Computed values

* α-cristobalite SiO$_{2}$(101) surface with a single-silanol density of 4.9 nm⁻², reaction O-AlMe(OiPr)* + O → O-Al(OiPr)(CH2)* + OH (hydrogen abstraction by a radical; following O-H* + AlMe2(OiPr) → O-AlMe(OiPr)* + CH4; the grafted Al is bonded to one O and one OH of the surface), slab model with a 1.63 nm² lateral cell: r2SCAN+rVV10 (remark: not checked against measurements) pre-reaction adsorption energy, negative when bound -0.13 eV, overall reaction energy, from separated reactants to separated products -0.25 eV, reaction energy excluding product desorption (separated reactants to adsorbed products) -0.49 eV, product desorption energy 0.23 eV
* H-passivated Si(110) with a single H bonded to every outermost Si atom, AsH3 adsorbed, 1.25 nm² of surface per supercell: transition-state theory on ωB97M-V//r2SCAN+rVV10 (remark: not checked against measurements) log10 of the molecular desorption rate constant in s⁻¹ at 150 °C 12.9
* zinc-blende Si$_{0.5}$Ge$_{0.5}$, Si$_\text{i}$, an ordered alloy, charge 0, C1 symmetry, local vibrational mode: the 3rd highest of 4, in a phonon gap: r2SCAN meta-GGA (remark: its lab check passed, but had no case like this) isotopic shift Δν in the harmonic approximation (³⁰Si relative to ²⁸Si at the Si atom of the defect) -2.5 1/cm, isotope shift of the harmonic wavenumber (³⁰Si in place of ²⁸Si at a Si 2.50 Å from the defect's Si) -3.9 cm-1
* cyclo[C(CH$_{3}$)CH$_{2}$CH$_{2}$CH$_{2}$CH$_{2}$]* on Ir(211): RPBE//rev-vdW-DF2 (remark: the same calculation in rev-vdW-DF2 missed its lab check) ΔE$_{f}$ [CH$_{4}$(g)/H$_{2}$(g) reference] 5.39 eV